Q: What does PBEsol on r²SCAN geometries give for dissolved Y in WC (P-6m2) (rich limits set by the pure elements or spontaneous vacancies, ignoring other compounds) (remark: the same calculation in r2SCAN missed its lab check; may not be converged with the cell's size; this route is in doubt)?
A: The equilibrium activation energy Q for diffusion via W vacancies in the W-rich limit, measured from its lowest-energy site is 9.75 eV and the C-rich equilibrium activation enthalpy of diffusion via V_W, with its most stable site as the zero of energy is 9.26 eV.

Task: estimate the r2SCAN result for Ir solute in W2C (P-31m) (rich limits set by the pure elements or spontaneous vacancies, ignoring other compounds) (remark: this method missed its lab check).
Answer: equilibrium activation energy Q for diffusion via W vacancies in the W-rich limit, measured from its lowest-energy site 3.92 eV and C-rich equilibrium activation enthalpy of diffusion via V_W, with its most stable site as the zero of energy 3.88 eV